gaseous AlMe3 was studied in PBE0-D3(BJ), where its dipole moment μ equals 0.01 D, its HOMO level equals -7.54 eV, its calculated HOMO/LUMO gap, ΔE_H-L equals 7.11 eV, its zero-point vibrational energy equals 277.2 kJ mol⁻¹, its S° at T = 298 K equals 356 J/(mol K) and its harmonic wavenumber of the strongest infrared band equals 755 cm⁻¹.
Within PBE0-D3(BJ), gaseous CH3CH2CH2CH3 is found to have a total dipole moment of 0.00 D, a HOMO energy of -8.96 eV, a calculated energy gap between the HOMO and LUMO of 8.87 eV, a ZPE of 346.6 kJ mol⁻¹ and a standard-state entropy at 298 K of 300 J/(mol K).
an isolated Br⁰–Pb⁰ atom pair (lowest state found, positive when the dipole vector (− to +) points toward Pb) was studied in scalar-relativistic r2SCAN, where its dipole moment μ at an interatomic distance of 2.4 Å equals 2.02 D.
gaseous B(CF3)Cl2 (name: dichloro(trifluoromethyl)borane) was studied in ωB97M-V without VV10//ωB97X-D3(BJ), where its permanent dipole moment equals 1.62 D.
Within ωB97M-V without VV10//ωB97X-D3(BJ), gaseous AlMe2(acac) (name: (acetylacetonato)dimethylaluminium) is found to have a permanent dipole moment of 4.69 D.
Within scalar-relativistic r2SCAN, an isolated Nb⁰–Cs⁰ atom pair (lowest state found, positive when the dipole vector (− to +) points toward Cs) is found to have a dipole moment μ at an interatomic distance of 2.4 Å of 5.78 D, a dipole moment μ at an interatomic distance of 2.6 Å of 5.80 D and a dipole moment μ at an interatomic distance of 2.8 Å of 5.99 D.
Within PBE0-D3(BJ), gaseous Sr(OH)2 is found to have a dipole moment μ of 3.21 D, a HOMO level of -6.85 eV, a calculated HOMO/LUMO gap, ΔE_H-L of 5.63 eV, a zero-point vibrational energy of 63.9 kJ mol⁻¹, a S° at T = 298 K of 300 J/(mol K) and a harmonic wavenumber of the strongest infrared band of 505 cm⁻¹.
gaseous NiCpH (name: (cyclopentadienyl)hydridonickel) was studied in ωB97M-V without VV10//ωB97X-D3(BJ), where its permanent dipole moment equals 1.97 D.
Within ωB97X-D3(BJ), gaseous RuH(SiHCl2)(tmm)(CO)2 (tmm: trimethylenemethane) (remark: a species has a lower, rearranged form) is found to have a total dipole moment of 3.88 D.
gaseous VO(CH3)Cl2 was studied in ωB97X-D3(BJ), where its total dipole moment equals 2.08 D.
Within scalar-relativistic r2SCAN, an isolated Ca⁰–In⁰ atom pair (lowest state found, positive when the dipole vector (− to +) points toward In) is found to have a dipole moment μ at an interatomic distance of 2 Å of -2.33 D, a dipole moment μ at an interatomic distance of 2.2 Å of -3.00 D, a dipole moment μ at an interatomic distance of 2.4 Å of -3.73 D, a dipole moment μ at an interatomic distance of 2.6 Å of -4.32 D and a dipole moment μ at an interatomic distance of 2.8 Å of -2.00 D.
gaseous Sr(NEt2)2 was studied in PBE0-D3(BJ), where its dipole moment μ equals 4.77 D, its HOMO level equals -4.54 eV, its calculated HOMO/LUMO gap, ΔE_H-L equals 3.30 eV, its zero-point vibrational energy equals 713.4 kJ mol⁻¹, its S° at T = 298 K equals 553 J/(mol K) and its harmonic wavenumber of the strongest infrared band equals 2890 cm⁻¹.